Computed values

Crystal & Case & Method & Remark & Result \\
\hline
alpha-quartz SiO$_2$ & (H$_\text{i}$–H$_\text{i}$) defect complex, net spin 1 μB at charge -1 and 0 μB at charge -2 & r2SCAN & one charge is never the lowest (negative U); the pair isn't bound at some charges; one vibration describes it poorly; such values missed their lab check & Huang–Rhys factor S for relaxation in charge state -1 from the geometry of charge state -2 62; effective phonon energy ħΩ in charge state -1, along the -1/-2 configuration coordinate 31 meV; Huang–Rhys factor S for relaxation in charge state -2 from the geometry of charge state -1 46; effective phonon energy ħΩ in charge state -2, along the -1/-2 configuration coordinate 47 meV; PL FWHM (0 K, hole capture, initial charge -2) 0.58 eV \\
m-HfO$_2$ & (H$_\text{i}$–H$_\text{i}$) defect complex, net spin 1 μB at charge +1 and 0 μB at charge 0, in a metastable form at charge +1 & DD-r2SCAN & one charge is never the lowest (negative U); one vibration describes it poorly; from an extrapolated curve; such values missed their lab check & Huang–Rhys factor S for relaxation in charge state +1 from the geometry of charge state 0 24 \\